Calculated properties

[BEEF-vdW] caesium calcium iodide (Cmcm), Te-on-I substitution (TeI) (5-fold site), 1 out of 18: total magnetic moment per cell = 1.002 μB, maximum site-projected spin moment = 0.421 μB
[r2SCAN meta-GGA] beta-K2SO4-type dibarium silicate, Rb-on-Ba substitution (RbBa) (7-fold site), 1 out of 8: total magnetic moment per cell = 1 μB, maximum site-projected spin moment = 0.215 μB
[TM] dilanthanum triselenide (R-3c), P-on-Se substitution (PSe), 16.7% P substitution: total magnetic moment per cell = 1 μB, maximum site-projected spin moment = 0.301 μB
[GGA-PBEsol] Sc2CoSnO6 (R3), neutral O vacancy (site 2 of 2), 40-atom cell: total magnetic moment per cell = 12 μB, maximum site-projected spin moment = 2.522 μB